Computed values

adsorbate-free 2×1-reconstructed Si(001) surface in a 4-dimer simulation cell, reaction Si2H6(g) → Si2H5* + H* (dissociative adsorption) at the two atoms of one dimer (bare Si and bare Si), 1.18 nm² cell by r²SCAN+rVV10 (remark: not checked against measurements) => E_ads of the unreacted molecule (negative = bound) -0.57 eV, overall reaction energy, from the separated reactants to the product -2.55 eV
amorphous HfO2 with a surface OH density of 6.7 nm⁻², C atom (bonded to H, N and C; one of 2 alike) of intact adsorbed pyridine, coverage 0.84 per nm² by r²SCAN+rVV10 (remark: one small patch, and a learned potential made the glass) => d(C–H) 1.08 Å, d(C–N) 1.34 Å, C–C bond length 1.39 Å, vertical offset Δz from the highest non-H atom of the pre-adsorption surface -1.2 Å
a-In–Ga–Zn–O with cation ratio In:Ga:Zn = 1:3:2, O vacancy holding one H (charge 0; as H on metal; the missing O was bonded to 2 Ga and 1 Zn; nearest metals Ga at 1.7 Å, Zn at 2.0 Å, Ga at 2.8 Å, Ga at 3.3 Å and Ga at 3.3 Å) by LAK on r²SCAN geometries (remark: not checked against measurements; a learned potential made the glass; it may ionize in a larger cell; this form is never the stable one in HSE06) => standard deviation σ of the entire In, Ga and H hyperfine pattern in ESR 82.6 mT, second-moment width √M_2 of the full In, Ga and H ESR hyperfine envelope omitting the nucleus with the largest share of M_2 19.8 mT, participation ratio P of the spin distribution (~170-atom cell, whole cell = 1) 0.037
cubic SrTiO3 in Pm-3m, Cr_Ti by HSE06 hybrid DFT (remark: less sure for a partly filled d or f shell; the host's gap is unsure; this method missed its lab check) => (2+/+) CTL above the VBM 0.48 eV, (2+/+) CTL below the CBM 2.85 eV, (+/0) CTL above the VBM 0.85 eV, (+/0) CTL below the CBM 2.48 eV, (0/−) CTL above the VBM 1.19 eV, (0/−) CTL below the CBM 2.15 eV